crystal, symmetry, system, theory, remark, A_iso(⁶⁹Ga) [MHz], "b(⁶⁹Ga) (axial hf term, A∥ = a + 2b) [MHz]"
zinc-blende GaAs, F-43m, "Se on As's site next to interstitial H, charge +1, spin 1/2, about C3v symmetry, nucleus: Ga with 1 H at 1.69 Å and 3 As at 2.42 Å, 3.45 Å from the atom with the most spin", PBEsol on HSE06 geometries, this charge is never the stable one; the isotropic part lacks core polarization, 346, 71.2